DFT results

When the t-zirconium oxide (100) surface (d_slab = 9.0 Å) is calculated with DFT (LDA) (remark: doubtful: it includes the strain energy of another functional's geometry), the surface energy σ is 1.73 J m⁻². Measurements on ZrO2 (tetragonal, P42/nmc) find a mean surface energy of 0.9 J/m² (nanostructure, surface enthalpy, nanocrystalline samples, area from XRD crystallite size, oxide melt solution calorimetry). When the (001) surface of PdSi (P4/nmm) (15.1 Å film) is calculated with DFT-PBE, the surface energy σ is 0.93 J m⁻². When the SnHfO4 (100) surface (Cmmm, orthorhombic) (d_slab = 10.2 Å) is calculated with CHGNet 0.3.0 (machine-learned potential), the surface energy σ is 0.88 J m⁻². We ran DFT (LDA) on the Ge2STe (11-20) surface (R3m, rhombohedral) (d_slab = 10.0 Å) and found that its surface energy σ is 0.50 J m⁻². When the NiPtCoFe3 (11-20) surface (P3m1, trigonal) (d_slab = 7.9 Å) is calculated with PET-OMat-S (machine-learned potential), the surface energy σ is 2.01 J m⁻². We ran PET-OMAD-S (machine-learned potential) on the CsCl-type rubidium bromide (110) surface (Pm-3m, cubic) (d_slab = 8.6 Å) and found that its surface energy σ is 0.16 J m⁻². When the Cu2BaAs2 (101) surface (I4/mmm, tetragonal) (d_slab = 3.9 Å) is calculated with SevenNet-0 (machine-learned potential), the surface energy σ is 0.52 J m⁻². We ran SevenNet-0 (machine-learned potential) on the Al2RhCo (110) surface (P4/mmm, tetragonal) (d_slab = 6.2 Å) and found that its surface energy σ is 2.08 J m⁻². When the CrLi2F6 (100) surface (P42/mnm, tetragonal) (d_slab = 4.6 Å) is calculated with DFT-PBEsol, the surface energy σ is 0.84 J m⁻². We ran PET-MAD-S 1.6 (machine-learned potential) on the (100) surface of Pb5SeTe4 (C2/m) (13.2 Å film) and found that its surface energy σ is 0.33 J m⁻². When the AlInScN3 (11-20) surface (P3m1, trigonal) (d_slab = 9.4 Å) is calculated with DFT-PBEsol, the surface energy σ is 2.16 J m⁻². When the (11-20) surface of HfVN2 (P-6m2) (7.1 Å film) is calculated with DFT-PBEsol, the surface energy σ is 1.67 J m⁻². We ran MACE-MPA-0 (machine-learned potential) on the (010) surface of Pt3Ge (C2/m) (3.9 Å film) and found that its surface energy σ is 1.48 J m⁻². We ran PBE+D3(BJ) on the (110) surface of zinc-blende GaP (F-43m) (17.3 Å film) (remark: doubtful: it includes the strain energy of another functional's geometry) and found that its surface energy σ is 1.04 J m⁻². Experimentally, it has a surface energy of 1.9 J/m² (zinc-blende, (110) face). When the (100) surface of MgPb (Pmma) (8.0 Å film) is calculated with DFT-PBEsol, the surface energy σ is 0.49 J m⁻². When the (0001) surface of α-quartz SiO2 (P3121) (7.3 Å film) is calculated with DFT-PBE, the surface energy σ is 2.21 J m⁻². Experiment gives SiO2 (quartz, P3121) a mean surface energy of 0.78 J/m² (powder).